Simulation summary

(001)-oriented CrNi$_{2}$ surface (I4/mmm), t$_{film}$ = 5.3 Å by HISS -> average DOS within approximately ±0.2 eV of the Fermi level 0.703 states/eV per atom
(100)-oriented CoHfSi$_{3}$ surface (Cmmm), t$_{film}$ = 3.8 Å by r2SCAN+rVV10 -> work function 4.78 eV
Sr2Pt4Ga3Bi (C222), neutral Ga vacancy (4-fold site), 30-atom cell, from the pure elements by HSE06 (remark: doubtful: it includes the strain energy of another functional's geometry) -> formation energy E$_{f}$ 0.86 eV
AlMnRuTi (F$\bar{4}$3m), Mo on the Mn site, 1 in every 8 substituted by r2SCAN+rVV10 (remark: doubtful: it includes the strain energy of another functional's geometry) -> ΔE$_{sub}$ 0.14 eV
(110)-oriented Ge$_{3}$Lu$_{3}$Ru$_{2}$ surface (Cmcm), t$_{film}$ = 7.8 Å by r2SCAN -> surface energy σ 1.85 J/m2
HfCuAl2 (P4/mmm), Zr substituting for Hf, 1 in 8 by r2SCAN -> lattice parameter along the a axis 4.010 Å, lattice parameter c 3.951 Å, average distance from the dopant site to its 12 nearest neighbors 2.833 Å, lattice volume change on a per-atom basis 0.302 %
As$_{3}$GaIn$_{5}$Sb$_{3}$ (Pmm2), Si on the In site (site 5 of 5), 1 in every 10 substituted by LDA (remark: doubtful: it includes the strain energy of another functional's geometry) -> ΔE$_{sub}$ 1.03 eV
AlC$_{2}$GaLu$_{2}$ (Pm) by r2SCAN -> bulk modulus B$_{0}$ 115 GPa
(001)-oriented orthorhombic perovskite scandium chromite surface, t$_{film}$ = 10.0 Å by HISS (remark: not the ground state; doubtful: it includes the strain energy of another functional's geometry) -> surface energy σ 1.98 J/m2
Mg8YAg4 (C2/m), Cd substituting for Mg (12-fold site), 1 in 16 by rev-vdW-DF2 -> average DOS within approximately ±0.4 eV of the Fermi level 0.494 states/eV per atom
D024 Pt$_{3}$Ti (P6$_{3}$/mmc), W on the Ti site (site 1 of 2), 1 in every 8 substituted by HSE12 -> average DOS within approximately ±0.4 eV of the Fermi level 0.236 states/eV per atom
HfS$_{8}$Sn$_{2}$Zr (C2/m), neutral Zr on the Sn site, vs. pure elements, 24 atoms/cell by PBEsol -> formation energy E$_{f}$ -3.61 eV
Y2Pd3Pt3Si (P1) by optB86b-vdW (remark: doubtful: it includes the strain energy of another functional's geometry) -> formation energy -1.01 eV per atom
PtRu$_{4}$Sc$_{5}$ (P4/mmm) by PBEsol -> bulk modulus B$_{0}$ 157 GPa
B2 TiCo (Pm-3m), Au substituting for Ti, 1 in 16 by PBEsol -> ΔE$_{sub}$ 0.07 eV
CaInN (P4/nmm) by r2SCAN+D3(BJ) -> average DOS within approximately ±0.4 eV of the Fermi level 0.140 states/eV per atom
AgGaHg$_{2}$S$_{4}$ (I$\bar{4}$2m) by r2SCAN -> bulk modulus B$_{0}$ 63 GPa
GaPtZr (P$\bar{6}$2c), Sc on the Zr site, 1 in every 12 substituted by r2SCAN -> lattice parameter along the a axis 7.164 Å, lattice parameter c 7.097 Å, average distance from the dopant site to its 15 nearest neighbors 3.114 Å, lattice volume change on a per-atom basis -0.121 %
MoNb$_{2}$S$_{8}$Ta (Pmm2) by LDA (VWN) -> average DOS within approximately ±0.4 eV of the Fermi level 0.587 states/eV per atom
Au$_{6}$Ba$_{2}$PdSi (R$\bar{3}$m) by PBEsol (remark: without LO-TO splitting) -> maximum zone-center phonon frequency (no LO-TO splitting) 388 cm-1
CuGeSiP3 (Cm), (010) surface, 7.5 Å film by r2SCAN -> ionization potential (IP) 5.27 eV
Ag6AsPO8 (R3) by r2SCAN -> theoretical density 6.495 g cm⁻³, ⟨d$_{NN}$⟩ 1.860 Å, lattice parameter along the a axis 8.592 Å, lattice parameter c 10.57 Å, mean bond length at the P site for 4-fold coordination 1.552 Å, mean bond length at the As site for 4-fold coordination 1.709 Å
Au$_{3}$Pd (P6$_{3}$/mmc), Li on the Pd site, 1 in every 6 substituted by r2SCAN -> average DOS within approximately ±0.4 eV of the Fermi level 0.309 states/eV per atom
Cu$_{3}$Ga$_{4}$InO$_{8}$ (Pmm2), neutral Cu vacancy defect (site 2 of 3), vs. pure elements, 32 atoms/cell by HSE06 (remark: doubtful: it includes the strain energy of another functional's geometry) -> formation energy E$_{f}$ 0.58 eV